{"formula": "gaseous CaF", "case": "name: calcium monofluoride", "xc": "ωB97X-D3(BJ)", "zero-point energy [eV]": 0.036, "harmonic wavenumber [cm-1]": 583}